First-principles data

When Te substituting for I (site 1 of 2) in KScTl2I6 (space group R3) (1 in 18) is calculated with r²SCAN, the cell parameter a is 8.482 Å, the lattice parameter c is 21.69 Å, the average distance from the dopant site to its nearest neighbor is 2.865 Å and the lattice volume change on a per-atom basis is -0.611 %.

When Sn15ZnIr8 (space group #216) is calculated with r²SCAN, the cell parameter a is 12.68 Å.

We ran r²SCAN on CuPtSrAs2 (space group #129) and found that its cell parameter a is 4.396 Å, its lattice parameter c is 10.10 Å, its ρ_calc is 8.438 g/cm3, its average nearest-neighbor distance ⟨dNN⟩ is 2.688 Å and its minimum nearest-neighbour distance is 2.519 Å.

We ran r²SCAN on O-site B (site 2 of 2) in Nb2SrKO6 (space group #65) (1 of 18 replaced) and found that its cell parameter a is 8.172 Å, its lattice parameter b is 8.093 Å, its lattice parameter c is 4.012 Å, its mean distance between the dopant and its 2 nearest neighbours is 2.062 Å and its lattice volume change on a per-atom basis is 2.439 %.

We ran r²SCAN+D3(BJ) on Zr substituting for Ti (3-fold site) in Ti2Mo2S7Te (space group P3m1) (1 in 8) and found that its cell parameter a is 3.262 Å, its lattice parameter c is 25.22 Å, its mean distance between the dopant and its 3 nearest neighbours is 2.445 Å and its lattice volume change on a per-atom basis is 0.791 %.

When In3CuAu12 (space group #123) is calculated with r²SCAN, the cell parameter a is 4.170 Å and the lattice parameter c is 16.40 Å.

We ran r²SCAN on AlAuS2 (space group #13) and found that its cell parameter a is 6.961 Å, its lattice parameter b is 3.553 Å, its lattice parameter c is 6.134 Å, its ρ_calc is 6.359 g/cm3, its average nearest-neighbor distance ⟨dNN⟩ is 2.346 Å and its lattice parameter β (conventional cell) is 97.31 °.

When Pd-site Cd in PdIr2Y3 (space group #12) (1 of 4 replaced) is calculated with r²SCAN, the cell parameter a is 4.939 Å, the lattice parameter b is 14.81 Å, the lattice parameter c is 3.389 Å, the mean distance between the dopant and its 14 nearest neighbours is 3.218 Å and the lattice volume change on a per-atom basis is 1.451 %.